First-principles data

cubic yttrium oxide [Ia-3], Ge incorporated on the Y sublattice neighboring N incorporated on the O sublattice by r2SCAN meta-GGA => energy of the lowest-lying structure found with net charge 0 and pair distance 4.97 Å, referenced to the closest pair 1.04 eV, energy of the lowest-lying structure found with net charge 0 and pair distance 5.23 Å, referenced to the closest pair 1.13 eV
monoclinic hafnium oxide, C incorporated on the O sublattice neighboring La incorporated on the Hf sublattice by r2SCAN meta-GGA => energy of the lowest-lying structure found with net charge -3 and pair distance 4.6 Å, referenced to the closest pair -0.46 eV, energy of the lowest-lying structure found with net charge -3 and pair distance 4.92 Å, referenced to the closest pair -0.64 eV
gallium nitride, Sn incorporated on the Ga sublattice neighboring Zn incorporated on the Ga sublattice by r2SCAN meta-GGA => energy of the lowest-lying structure found with net charge 0 and pair distance 4.5 Å, referenced to the closest pair 0.14 eV
4H-silicon carbide [P63mc], B incorporated on the Si sublattice neighboring P incorporated on the C sublattice by r2SCAN meta-GGA (remark: B_Si–P_C(0) can rearrange into a lower defect) => energy of the lowest-lying structure found with net charge 0 and pair distance 3.61 Å, referenced to the closest pair 1.29 eV
beta-silicon nitride [P63/m], C incorporated on the N sublattice neighboring Ti incorporated on the Si sublattice by r2SCAN meta-GGA => energy of the lowest-lying structure found with net charge -1 and pair distance 3.11 Å, referenced to the closest pair -0.45 eV, energy of the lowest-lying structure found with net charge -1 and pair distance 3.3 Å, referenced to the closest pair -0.22 eV, energy of the lowest-lying structure found with net charge -1 and pair distance 3.38 Å, referenced to the closest pair 0.00 eV, energy of the lowest-lying structure found with net charge -1 and pair distance 3.58 Å, referenced to the closest pair 0.03 eV
monoclinic zirconia [P21/c], Sr incorporated on the Zr sublattice neighboring Ti incorporated on the Zr sublattice by r2SCAN meta-GGA => energy of the lowest-lying structure found with net charge -2 and pair distance 4.56 Å, referenced to the closest pair 0.41 eV
aluminum nitride, Mg incorporated on the Al sublattice neighboring Si incorporated on the Al sublattice by r2SCAN meta-GGA => energy of the lowest-lying structure found with net charge 0 and pair distance 4.37 Å, referenced to the closest pair 0.25 eV
zinc selenide, In incorporated on the Zn sublattice neighboring a Zn vacancy by r2SCAN meta-GGA => energy of the lowest-lying structure found with net charge -1 and pair distance 5.67 Å, referenced to the closest pair 0.24 eV
gallium arsenide, B incorporated on the Ga sublattice neighboring a Ga vacancy by r2SCAN meta-GGA (remark: B_Ga–v_Ga can rearrange into a lower defect) => energy of the lowest-lying structure found with net charge -3 and pair distance 5.67 Å, referenced to the closest pair 0.00 eV
zinc oxide, Al incorporated on the Zn sublattice neighboring N incorporated on the O sublattice by r2SCAN meta-GGA => energy of the lowest-lying structure found with net charge 0 and pair distance 3.23 Å, referenced to the closest pair 0.23 eV, energy of the lowest-lying structure found with net charge 0 and pair distance 3.79 Å, referenced to the closest pair 0.23 eV, energy of the lowest-lying structure found with net charge 0 and pair distance 4.57 Å, referenced to the closest pair 0.25 eV
2H-tungsten disulfide, Re incorporated on the W sublattice neighboring a S vacancy by r2SCAN meta-GGA => energy of the lowest-lying structure found with net charge +1 and pair distance 3.96 Å, referenced to the closest pair 0.12 eV, energy of the lowest-lying structure found with net charge +1 and pair distance 4.6 Å, referenced to the closest pair 0.09 eV, energy of the lowest-lying structure found with net charge +1 and pair distance 5.06 Å, referenced to the closest pair 0.07 eV
rutile titanium dioxide [P42/mnm], F incorporated on the O sublattice neighboring Mg incorporated on the Ti sublattice by r2SCAN meta-GGA (remark: sensitive to the host's soft mode) => energy of the lowest-lying structure found with net charge -1 and pair distance 3.49 Å, referenced to the closest pair 0.37 eV, energy of the lowest-lying structure found with net charge -1 and pair distance 3.56 Å, referenced to the closest pair 0.28 eV, energy of the lowest-lying structure found with net charge -1 and pair distance 4.08 Å, referenced to the closest pair 0.32 eV, energy of the lowest-lying structure found with net charge -1 and pair distance 4.52 Å, referenced to the closest pair 0.29 eV, energy of the lowest-lying structure found with net charge -1 and pair distance 4.57 Å, referenced to the closest pair 0.30 eV